Simulation summary

second intermediate in the aqueous cleavage of the Hf-N bond of Hf(NH2)3-NHHf(NH2)3 (a cluster model of a nitrogen-rich nitride of Hf) by HF2⁻, 3 further explicit waters, etchant at 1 mol/L, a path on which the metal first binds the new group; at this point: with the bond whole and a new group other than water on the metal | ωB97M-V/SMD//B3LYP-D4 | Hf-N Wiberg bond order (bond to the leaving group) 0.56